Computed values

MoCaS4 (space group I41/a)
functional: DFT (LDA)
remark: without LO-TO splitting
top zone-centre optical mode: 487 cm-1

Cd6Ni3RhCo2 (space group Immm)
functional: LDA (VWN)
DOS within ~0.4 eV of EF: 1.167 states/eV per atom
largest atomic spin magnetic moment: 0.001 Bohr magnetons

GaAlSc (space group Cmcm)
functional: PET-OMat-S (machine-learned potential)
remark: without LO-TO splitting
top zone-centre optical mode: 317 cm-1

WHfN2 (space group P-6m2)
functional: r²SCAN+SOC
average volume per atom: 12.5 Å³/atom

SnMn3As (space group P-4m2)
functional: HISS
DOS within ~0.4 eV of EF: 0.336 states/eV per atom
largest atomic spin magnetic moment: 4.677 Bohr magnetons

AuFrSe (space group Cmcm)
functional: rVV10
calculated bandgap: 1.33 eV

MoCs2OF5 (space group I4mm)
functional: hybrid DFT (HSE06)
average volume per atom: 22.3 Å³/atom

TlNaSe2S (space group Cm)
functional: DFT (r2SCAN)
a-axis lattice constant: 8.955 angstrom
lattice parameter b: 7.409 angstrom
unit cell dimension c: 4.529 angstrom
volumetric mass density: 4.871 g/cc
average nearest-neighbour interatomic distance: 2.570 angstrom
angle β between the conventional lattice vectors a and c: 108.8 °